crystal, symmetry, system, method, remark, result
MgGeTeO₆, P4₂nm, temperature: 300, Boltzmann equation in the hybrid HSE06, -, "orientationally averaged κph at room temperature from the BTE with HSE06 force constants 23.73 W m-1 K-1; HSE06 Boltzmann-transport lattice thermal conductivity κl along the poorest-conducting direction at room temperature 22.06 W m-1 K-1; κL,max/κL,min at room temperature (HSE06, BTE) 1.23; mode-averaged relative phonon linewidth ⟨Γ/ω⟩ (HSE06 + BTE, 300 K) 0.83 %; HSE06 BTE fraction of phonon thermal conductivity arising from intermode tunneling at room temperature 1.45 %"
AlMoO₃ (aluminum molybdenum oxide), R3c, temperature: 300, Boltzmann equation in the hybrid HSE06, without scattering by spins, "orientationally averaged κph at room temperature from the BTE with HSE06 force constants 11.61 W m-1 K-1; HSE06 Boltzmann-transport lattice thermal conductivity κl along the poorest-conducting direction at room temperature 10.81 W m-1 K-1; κL,max/κL,min at room temperature (HSE06, BTE) 1.22"
ScGaO₃ (scandium gallium oxide), I4̄m2, temperature: 300, Boltzmann equation in the hybrid HSE06, -, "orientationally averaged κph at room temperature from the BTE with HSE06 force constants 25.05 W m-1 K-1; lowest principal lattice thermal conductivity κ_lat at room temperature with the HSE06 hybrid functional 15.2 W m-1 K-1; κL,max/κL,min at room temperature (HSE06, BTE) 1.97; mode-averaged relative phonon linewidth ⟨Γ/ω⟩ (HSE06 + BTE, 300 K) 1.89 %; HSE06 BTE fraction of phonon thermal conductivity arising from intermode tunneling at room temperature 1.04 %"
MgNi3O7, R-3, temperature: 300, Boltzmann equation in the hybrid HSE06, -, "orientationally averaged κph at room temperature from the BTE with HSE06 force constants 45.39 W m-1 K-1; HSE06 Boltzmann-transport lattice thermal conductivity κl along the poorest-conducting direction at room temperature 10.39 W m-1 K-1; κL,max/κL,min at room temperature (HSE06, BTE) 6.05; mode-averaged relative phonon linewidth ⟨Γ/ω⟩ (HSE06 + BTE, 300 K) 0.51 %"